First-principles data

Formula; Space group; Functional; Remark; Result
Rb2AuH; Cmcm, No. 63; r²SCAN + SOC; -; r2SCAN band gap with spin-orbit coupling 0.59 eV
LiAc2CoO6; I4/mmm; r²SCAN+U; -; "magnitude of the Co quadrupole coupling constant 169 MHz; highest NQR transition frequency for Co 35.9 MHz; principal EFG component Vzz at the Ac site -6.06 ×10²¹ V/m²; Ac-site field-gradient asymmetry parameter 0.19"
YAu4GaAl2; R-3m, No. 166; r²SCAN; -; "interband part of Im ε(ω) at a photon energy of 3 eV 14; interband part of Im ε(ω) at a photon energy of 5 eV 4.7"
RbUCl6; R-3m, No. 166; HSE06; -; calculated energy band gap 3.49 eV
PdTe2O5; C2/c, No. 15; r²SCAN+rVV10; -; calculated SOC-corrected minimum direct gap 1.03 eV
La2Zn2Al3; C2/m, No. 12; r²SCAN; -; "shear modulus of elasticity 42.6 GPa; Young's modulus 104 GPa; Poisson ratio 0.22; crystallographic density Dx 5.28 g/cm³; bulk modulus B 61.3 GPa; universal elastic anisotropy index 0.83"
KAgVBr6; C2, No. 5; r²SCAN+U+rVV10; -; calculated min. direct gap 0.54 eV
HfTiPdAg; P4mm, No. 99; r²SCAN; -; "d ln μ/d ln V of the magnetic moment μ 14.5; bulk modulus B 129 GPa"
Ti4VFe; C2/m, No. 12; r²SCAN; metallic, and in good metals electrons carry most of the heat; "ratio of bulk to shear moduli (K/G) 2.02; longitudinal speed of sound 5.93 km s⁻¹; vt 3.24 km s⁻¹; average elastic wave velocity vm 3.61 km s⁻¹; θD 434 K; minimum lattice thermal conductivity 1.1 W/(m·K)"
Th(HPO3)2; P-3m1, No. 164; r²SCAN+rVV10; -; "occupation n_3p per P atom 1.4; centroid of the occupied P 3p PDOS (E_VBM = 0) -4.92 eV; occupation n_2p per O atom 4.9; centroid of the occupied O 2p PDOS (E_VBM = 0) -2.33 eV"
Rb3CaNp2S6; C2/m, No. 12; r²SCAN+rVV10; -; magnetic moment 0.58 Bohr magnetons per atom
Mg4Pd; I4_1/a, No. 88; r²SCAN; -; "interband part of Im ε(ω) at a photon energy of 3 eV 3.1; interband part of Im ε(ω) at a photon energy of 5 eV 1.7"
C29H28O4; I-4, No. 82; r²SCAN+rVV10; -; V/N 9.9 Å3/atom
Y5Rh2Bi; I4/mcm, No. 140; r²SCAN; -; "bulk resistivity times mean free path along the axis where the product is largest 28.3 ×10⁻¹⁶ Ω m²; current spin polarisation P -15 %"
KPF6; R-3; r²SCAN; -; "closest P–F contact distance 1.62 Å; closest K–F contact distance 2.85 Å"
Sc2RhGe3; Cm; r²SCAN; -; "real dielectric function ε1(633 nm) 1.2; Im(ε) at 633 nm 23"
MgCuAg14; Amm2, No. 38; r²SCAN; -; "principal EFG component Vzz at the Cu site 1.77 ×10²¹ V/m²; Cu-site field-gradient asymmetry parameter 0.52; magnitude of the Cu quadrupole coupling constant 9.41 MHz; highest NQR transition frequency for Cu 4.91 MHz"
Na4Pa3NpN8; R-3m, No. 166; r²SCAN shifted to the HSE06 gap; -; "ordinary index no at 589 nm (E ⊥ c) 2.73; index of refraction along c at a wavelength of 589 nm 2.23"
TlTi2F7; Cmmm, No. 65; r²SCAN+U; -; ΔHf -3.35 eV atom⁻¹
Tl2BaRuF8; P2/m; r²SCAN shifted to the HSE06 gap; -; "calculated onset energy in excess of the band gap Eg 0.99 eV; energy at which direct absorption first reaches 10 per micrometre 3.86 eV; optical absorption coefficient for vertical transitions at a wavelength of 589 nm 0.00 per μm; η_max of an ideal 0.5 μm thick solar cell (direct transitions only) 2.3 %"
DyAuPb; F-43m, No. 216; r²SCAN; -; "lightness (L*) 80; redness (a*) -1; CIE b* 4; C*ab 4"
Mn3P2; P-4m2; r²SCAN; -; V/N 15.0 Å3/atom
SrGa4Sn2; C2/c, No. 15; r²SCAN; -; "average partial charge on strontium by Bader partitioning 1.33 e; average partial charge on gallium by Bader partitioning -0.25 e; average partial charge on tin by Bader partitioning -0.16 e"
Mg2CdO3; Cc; r²SCAN; -; "ratio of bulk to shear moduli (K/G) 3.11; longitudinal speed of sound 6.18 km s⁻¹; vt 2.93 km s⁻¹; average elastic wave velocity vm 3.30 km s⁻¹; θD 416 K; minimum lattice thermal conductivity 1.2 W/(m·K)"
Sm6NiBr10; P-1, No. 2; r²SCAN+rVV10; -; effective mass of electrons 0.72 mₑ
PdAg2Au; I4/mmm, No. 139; r²SCAN; -; "Drude plasma frequency 7.00 eV; root mean square (RMS) electron velocity on the Fermi surface 10.5 ×10⁵ m/s; product of resistivity and mean free path 11.2 ×10⁻¹⁶ Ω m²; lowest plasma frequency ωp 6.99 eV; highest plasma frequency ωp in any direction 7.00 eV; ρλ product along the best axis 11.1 ×10⁻¹⁶ Ω m²"
MgAlO(PO4); P2_1/c, No. 14; r²SCAN; -; "first-order pressure coefficient of the electronic gap 45.2 meV/GPa; calculated dE_g/d ln V -4.05 eV; calculated derivative of the smallest direct gap with respect to ln V -4.79 eV; bulk modulus B 89.6 GPa"
BaC2O4; P-1; r²SCAN; -; ΔHf -1.97 eV atom⁻¹
Ca2LaZn6; P6/mmm; r²SCAN; metallic, and in good metals electrons carry most of the heat; "ratio of bulk to shear moduli (K/G) 2.32; longitudinal speed of sound 3.91 km s⁻¹; vt 2.05 km s⁻¹; average elastic wave velocity vm 2.29 km s⁻¹; θD 243 K; minimum lattice thermal conductivity 0.56 W/(m·K)"
Sc2RhCuAl4; Amm2; r²SCAN; -; "occupation n_3p per Al atom 2.4; mean energy of the filled aluminum 3p states measured from the Fermi level -3.06 eV"
Sr3Ir2Ge3; Cmcm, No. 63; r²SCAN; -; "occupation n_5d per Ir atom 8.3; mean energy of the filled iridium 5d states measured from the Fermi level -2.59 eV; occupation n_4s per Ge atom 1.6; mean energy of the filled germanium 4s states measured from the Fermi level -8.60 eV; occupation n_4p per Ge atom 3.2; mean energy of the filled germanium 4p states measured from the Fermi level -2.65 eV"
BaSr5As4; C2/m; r²SCAN+rVV10; -; splitting of the top two valence bands 0.93 eV